{"formula": "Pb2ScBiO6", "sg": "Fm-3m", "xc": "r2SCAN meta-GGA", "calculated smallest direct gap [eV]": 2.479}
{"formula": "TiV2NbO8", "sg": "P2/m", "case": "at 5 GPa", "xc": "SevenNet-l3i5 (machine-learned potential)", "volume [Å³/atom]": 10.8}
{"formula": "BAl4N2P3", "sg": "I-4m2", "xc": "DFT-LDA", "density of states within about 0.2 eV of the Fermi level [states/eV per atom]": 0.109}
{"formula": "La2NiCdO6", "sg": "R-3", "xc": "r2SCAN meta-GGA", "formation energy [eV/atom]": -2.45}